DFT results

At the r²SCAN level, S substituting for F in LaInF6 (Fm-3m) (1 in 24) shows a net spin moment of the cell of 1 μB and a largest spin moment on one atom of 0.703 μB.

According to r²SCAN, the Hf_Cd defect in CdAs2 (I4_122) (sublattice concentration 1/8) (remark: doubtful) has a net spin moment of the cell of 0.148 μB and a largest spin moment on one atom of 0.064 μB.

According to r²SCAN, the La_Ba defect in BaOsF6 (R-3m) (sublattice concentration 1/4) has a net spin moment of the cell of 7 μB and a largest spin moment on one atom of 1.111 μB.

According to GGA-PBEsol, the S_F defect in cubic Rb2TiF6 (Fm-3m) (sublattice concentration 1/24) has a net spin moment of the cell of 1 μB.

According to r²SCAN, the Pb_Sc defect in Y2ScAlO6 (R-3) (sublattice concentration 1/4) has a net spin moment of the cell of 1 μB and a largest spin moment on one atom of 0.268 μB.

According to r²SCAN, the neutral V_Br defect in Cs2PtCl2Br2 (Pmm2) (28-atom supercell) has a net spin moment of the cell of 1 μB and a largest spin moment on one atom of 0.555 μB.

According to LMBJ, the neutral As_B defect (site 2 of 4) in Ga2B4As3Sb3 (P3m1) (36-atom supercell) (remark: doubtful) has a net spin moment of the cell of 0.361 μB and a largest spin moment on one atom of 0.018 μB.

At the r2SCAN+D3(BJ) level, the neutral Cu_i defect in kaliochalcite (KH3Cu2S2O10) (36-atom supercell) shows a net spin moment of the cell of 3 μB and a largest spin moment on one atom of 0.621 μB.